Calculated properties

Ta2GeO6 (space group Cc, No. 9), bismuth on the germanium site, site fraction 1/4 by r2SCAN => lattice parameter along the a axis 16.92 Å, b-axis length 4.862 Å, lattice parameter c 5.558 Å, mean dopant–neighbour distance over the 3 closest atoms 2.200 Å, relative change in mean atomic volume 0.449 %
HfZr2Ti3N6 (space group P2/m, No. 10), neutral carbon interstitial defect, cell size N_atoms = 24 by HISS => D(E) averaged from about 0.4 eV below to about 0.4 eV above EF 0.272 states/eV per atom
gallium phosphide (space group R-3m, No. 166) by PBEsol+D3(BJ) => calculated widest gap in the density of states around EF 0.692 eV, calculated energy separation between the highest filled and lowest empty states 0.692 eV [expt.: GaP (phase not stated): band gap 2.32 eV (77 K)]
Nb3V4Sn2 (space group P-3m1, No. 164) by LDA (remark: doubtful: it includes the strain energy of another functional's geometry) => formation enthalpy -0.04 eV atom⁻¹
Zr6Ru5Pd (space group C2/m, No. 12), hafnium on the zirconium site (14-fold site), site fraction 1/12 by PBEsol => lattice parameter along the a axis 7.925 Å, b-axis length 13.77 Å, lattice parameter c 4.591 Å, mean dopant–neighbour distance over the 14 closest atoms 2.991 Å, relative change in mean atomic volume -0.174 %
KCr5S8 (space group C2/m, No. 12), neutral sulfur vacancy (site 1 of 4), vs. pure elements, 28 atoms/cell by PBEsol (remark: not the ground state) => formation energy E_f 3.07 eV
AgGaSe2O8 (space group C2/m, No. 12), neutral oxygen vacancy (site 1 of 3), vs. pure elements, 48 atoms/cell by HSE06 (remark: doubtful: it includes the strain energy of another functional's geometry) => formation energy E_f 0.89 eV
V3Al (space group P4/mmm, No. 123), titanium on the vanadium site (9-fold site), site fraction 1/24 by r2SCAN => D(E) averaged from about 0.4 eV below to about 0.4 eV above EF 0.793 states/eV per atom